First-principles data

Formula	Case	Functional	Remark	Result
Zr(NMe2)4 adsorbed on Ge(100)-(2×1), with one OH and one H on each dimer, and every OH on the same side of the row	molecularly adsorbed at 0.78 per nm²	ωB97M-V//r2SCAN+rVV10	not checked against measurements; at best metastable, as a reacted form is lower in r2SCAN+rVV10	ΔE_ads (negative means binding) -1.38 eV
hydroxylated (-111) surface of monoclinic HfO2 with 2.3 terminal and 2.3 bridging OH groups per nm²	N atom (in C8H21HfN2O; bonded to 2 C and Hf) of the adsorbed product of the step O-Hf(NEt2)3* + H2O → O-Hf(NEt2)2(OH)* + HNEt2 (earlier: Hf(NEt2)4 binds at O-H and loses NEt2 as HNEt2), surface coverage 0.76 nm⁻²	PBEsol ΔSCF on r2SCAN+rVV10 geometries	not checked against measurements; the product may have lower forms	N 1s binding energy shift with respect to N bonded to 2 C and Hf in gas-phase tetrakis(diethylamido)hafnium 0.01 eV
reaction Si2Cl6* → 2 SiCl3* on Si-terminated CoSi2(111) precovered with 3.4 (Cp) per nm²	simulation cell of 1.49 nm² in the surface plane	harmonic transition-state theory on RPBE//rev-vdW-DF2	the layer rearranges into a higher form than its reference, and a lower one may exist; the search may have missed a lower arrangement of the layer; the barrier may be too low, as DFT didn't follow the whole path; DFT didn't follow the whole path; may be too fast, as any rise to the separated fragments isn't counted	log10(reaction probability per collision from the gas) at 300 °C, site blocking by the layer ignored -52.8
gaseous SbCl2(NHtBu)⁺	doublet, cation of: (tert-butylamido)dichloroantimony	ωB97X-D3(BJ)	the ion is at best metastable	distance from the Sb centre to the nearest ligand Cl atom 2.290 Å; max. central atom-ligand distance d(Sb-Cl) 2.297 Å; Sb-N internuclear distance 2.153 Å; ∠Cl–Sb–Cl 99 degrees; Cl-Sb-N bond angle 89 degrees
α-cristobalite SiO2(101) at a hydroxyl coverage of 4.9 nm⁻² (one OH per silanol Si)	reaction B-O-H* + InMe3 → B-O-InMe2* + CH4 (next cycle's ligand exchange; following O-H* + BCl3 → O-BCl2* + HCl and then O-BCl2* + H2O → O-BCl(OH)* + HCl and then O-BCl(OH)* + H2O → O-B(OH)2* + HCl; the grafted B is bonded to one O of the surface), periodic cell with a 1.63 nm² cross section	r2SCAN+rVV10	not checked against measurements; other bonds change too	reaction energy with reactants and products at infinite separation -1.68 eV; energy change on going from infinitely separated reactants to surface-bound products, before any desorb -1.77 eV; E_des of the gas-phase product 0.09 eV
amorphous gallium zinc oxide with an atomic Ga:Zn ratio of 1:1	Ga atom (bonded to 4 O; 2.44 Å from the defect) at interstitial H (charge -1; as a hydroxyl; nearest metals Zn at 2.2 Å, Zn at 2.3 Å, Ga at 2.4 Å, Ga at 2.5 Å and Zn at 2.6 Å)	r2SCAN	not checked against measurements; a learned potential made the glass; metals trap two of the electrons; includes a lasting rearrangement of the glass; without the cell's charged background, about 0.2 eV higher per unit of positive charge; with the core hole its sign may differ	ΔEB(Ga 1s, initial state) with respect to the pristine-film Ga average 0.56 eV; change in the atom's initial-state Ga 1s binding energy on introducing the defect 0.64 eV
cleavage by HF of the Si–N bond of Si(SiH3)2(NH2)–NHSiH3, a silicon-rich silicon nitride cluster, in aqueous medium	with 3 extra explicit water molecules and 1 M etchant, via an associative route	r2SCAN-D4/SMD//B3LYP-D4	this method missed its lab check	Gibbs energy change ΔG for forming the prereaction complex from the separated reactants at 25 °C 2.8 kJ/mol; relative Gibbs energy of TS1 (Si-F formation, 25 °C, separated reactants taken as zero) 13.4 kJ/mol; free energy of intermediate 1 (adduct) at 25 °C with respect to the separated reactants -31.9 kJ/mol; free energy of the second transition state (2 hydrogen transfers) with respect to the isolated reactants at 25 °C 28.6 kJ/mol; ΔG(IM2) relative to isolated reactants (adduct, T = 25 °C) -1.5 kJ/mol; Gibbs free energy of the product complex relative to the separated reactants at 25 °C -61.1 kJ/mol
H-saturated Si(111) (one H per top Si) after 5.2 nm⁻² of exchange, Cl replacing H	one impact of a neutral 50 eV Ar atom, normal incidence, impact parameters 1.16 Å to Cl (2.0 Å above the surface) and 1.16 Å to Si (0.1 Å below), slab at 0 K, depth measured from the topmost host atom, positive inward	r2SCAN molecular dynamics	one trajectory, not a mean	distance between the projectile and the closest atom at time 0.8 fs 3.66 Å; distance between the projectile and the closest atom at time 5 fs 3.05 Å; distance between the projectile and the closest atom at time 9.2 fs 2.46 Å; distance between the projectile and the closest atom at time 13.5 fs 1.94 Å; distance between the projectile and the closest atom at time 18.1 fs 1.63 Å; distance between the projectile and the closest atom at time 19.1 fs 1.62 Å
InGaZnO4 (amorphous, low density, 5.24 g/cm³)	Ga atom (with a share of the trapped electrons; neighbours O at 1.86, 1.93 and 1.93 Å; nearest metal Ga at 2.55 Å; 1.32 Å from the defect) at an O vacancy (charge 0; the missing O was bonded to 2 Ga and 1 Zn; nearest metals Ga at 1.3 Å, Ga at 1.5 Å, Zn at 3.1 Å, Ga at 3.9 Å and In at 3.9 Å)	r2SCAN	a learned potential made the glass	change in s-orbital occupation in the atomic sphere relative to the same atom in the defect-free structure 0.07
amorphous indium zinc oxide with an atomic In:Zn ratio of 1:3	random O atom, undefected	LAK with a full core hole on r2SCAN geometries	such values missed their lab check; a learned potential made the glass	normalized first moment of the O K-edge XAS (528 to 548 eV, 1 eV broadening, aligned to the measured ZnO peak), averaged across the 13 sites with bonds to 2 In and 2 Zn 538.33 eV; normalized first moment of the O K-edge XAS (528 to 548 eV, 1 eV broadening, aligned to the measured ZnO peak), averaged across the 4 sites with bonds to 3 In and 1 Zn 538.32 eV; normalized first moment of the O K-edge XAS (528 to 548 eV, 1 eV broadening, aligned to the measured ZnO peak), averaged across the 22 sites with bonds to 1 In and 3 Zn 538.50 eV; normalized first moment of the O K-edge absorption spectrum over 528–548 eV (1 eV broadening, calibrated to the measured ZnO peak, 9-site average for O bound to 4 Zn) 538.61 eV
(Be, Ge) co-doped layered hexagonal AlN with 12.5% Be and 12.5% Ge on the cation sites, layers held flat	stress-free, Al36Be6Ge6N48 SQS supercell, one configuration	r2SCAN+rVV10	-	V per cation 19.24 Å^3; ratio of the c to the a lattice parameter 1.311
gas-phase protolysis Ti(N(CH3)2)2Cl2 + CH3OH → Ti(N(CH3)2)2(CH3O)Cl + HCl	-	ωB97X-D3(BJ)	-	r(Ti–Cl) of the reacting bond in the first reactant 2.23 Å; MBO(Ti–Cl) for the reacting bond in the first reactant 1.03; q_Hirshfeld(Ti) in the first reactant 0.45 e; second reactant's reacting H–O bond length 0.96 Å; Mayer bond index for the H-O bond that reacts in the second reactant 0.98
bare wurtzite ZnO(10-10)	N atom (in C2H6N; bonded to 2 C, and to 2 Zn of the surface) of the adsorbed product of the step Sn(NMe2)4 → Sn(NMe2)3* + NMe2*, coverage 0.75 per nm²	HSE06 ΔSCF on r2SCAN+rVV10 geometries	not checked against measurements; the product may have lower forms	N 1s core-electron binding energy shift (ΔCEBE) relative to N attached to 2 C and one Sn in gaseous Sn(N(CH3)2)4 -0.43 eV
Zn2SnO4 (P4122) with Zr at 3.1×10²¹ cm⁻³ on 25% of Sn sites	neutral dopants in a periodic supercell, undoped r2SCAN lattice parameters	r2SCAN	not checked against measurements	direction-averaged linear strain of the lattice at zero stress 0.174 %; eigenstrain along the c axis 0.037 %; relative change in lattice parameter perpendicular to c at zero stress 0.243 %; linear lattice strain per unit dopant concentration 0.57 Å^3; theoretical ΔEg from dopant-induced strain only -0.017 eV
CH3CH2CH2CH2* → CH3CH2CH2CH* + H* elementary reaction on Si-terminated ZrSi2 ((021) facet, axes c < a < b)	-	harmonic transition-state theory on RPBE//rev-vdW-DF2	-	log10 k_fwd (s⁻¹) at 200 °C 3.4; log10 k_fwd (s⁻¹) at 300 °C 5.1; log10 k_fwd (s⁻¹) at 400 °C 6.3; log10 of the reverse rate constant in s⁻¹ at 300 °C, per site at unit coverages 6.8
4H-silicon carbide	Mg–N complex (Mg_Si–N_C), most stable geometry for each charge state	HSE06	not checked against measurements	relaxation volume at charge +1, Fermi level at the top of the valence band 4.3 Å^3; relaxation volume for q = +1, EF at the CBM 4.7 Å^3; rate of change of the formation energy with equibiaxial tensile strain in (001), charge +1, Fermi level at the top of the valence band -190 meV/%; lowest slope of formation energy vs. tensile strain among defect orientations, uniaxial stress along [100], charge +1, Fermi level at the valence band maximum -100 meV/%; maximum strain derivative of the defect formation energy over orientations, uniaxial tension along [100], charge state +1, Fermi level at the VBM -26 meV/%